Task: estimate the r2SCAN result for Hf_La (site 1 of 2) in Al11La3 (Immm) (x_Hf = 11.1%).
Answer: average DOS within approximately ±0.4 eV of the Fermi level 0.372 states/eV per atom

Q: What does PBE give for As2F2NPSb4 (Cm)?
A: The volume is 23.7 Å3/atom.